Computed values

We ran rVV10 on Sr2SeI2 (R-3m, no. 166) (at the lattice parameters of Sr2TeI2) and found that its B0 is 10 GPa.
When ordered RbK0.25Na0.25Li0.5Te (I-42m, no. 121) (at the lattice parameters of Rb4NaAgLi2Te4) is calculated with TASK, the theoretical Eg is 4.73 eV.
When SnAl2GaLa2 (Imm2, no. 44) is calculated with DFT-PBEsol, the average volume per atom is 24.8 A^3/atom.
When Sc2In2C (R-3m) is calculated with r²SCAN+SOC, the average volume per atom is 20.2 A^3/atom.
When GeSnC (I-4m2, no. 119) is calculated with DFT-r2SCAN, the average volume per atom is 18.7 A^3/atom.
When Ag2MgC2O6 (P-3, no. 147) is calculated with DSH, the theoretical lowest direct bandgap is 6.278 eV.
We ran DFT-r2SCAN on BaCuPb2 (Cmcm) and found that its heat of formation is -0.41 eV/atom.
We ran PBEsol+SOC on URb2Br6 (Fm-3m, no. 225) (under biaxial strain of +4.5% in the (001) plane, other dimensions fixed) and found that its net magnetization is 0.18 μB/atom.
When AlGaTe2 (Cm) is calculated with DFT (LDA), the direction-averaged hole mass mh (harmonic mean) is 0.267 m_e.
We ran MS-B86bl on Ruddlesden–Popper V2Sr3O7 (at 3 GPa) and found that its density of electronic states g(E) within roughly 0.4 eV on either side of the Fermi level is 0.324 states/eV per atom, its spin polarisation in the vicinity of the Fermi level is 89.02 % and its highest spin moment of any atom is 1.005 μ_B.
When Co2UGe2 (I4/mmm, no. 139) is calculated with SevenNet-l3i5 (machine-learned potential), the wavenumber of the lowest-lying optical phonon at the Brillouin zone centre (negative if imaginary) is 59.41 cm⁻¹.
We ran DFT-PBEsol on Pd2SrO6 (P-31m, no. 162) and found that its average volume per atom is 13.7 A^3/atom.
We ran PBEsol+DMFT on FeOsCaP2 (I-4m2, no. 119) and found that its theoretical Eg is 0.00 eV.
When Sr2Pd3CuBi4 (P-4m2) (-0.8% uniaxial strain along [100]) is calculated with MACE-MPA-0 (machine-learned potential), the average volume per atom is 25.9 A^3/atom.
When Nb3HfO8 (Pmmm) is calculated with MACE-MPA-0 (machine-learned potential), the polycrystalline shear modulus in the Voigt-Reuss-Hill approximation is 71.75 GPa, the E_VRH is 194.0 GPa, the VRH Poisson's ratio is 0.352, the longitudinal sound speed in the polycrystalline material is 6.939 km s⁻¹, the transverse acoustic velocity vT in polycrystalline form is 3.318 km s⁻¹ and the Debye temperature ΘD from the average sound velocity is 479.6 K.
We ran DFT (LDA) on CoGeF4 (Pmn21) and found that its theoretical Eg is 0.00 eV.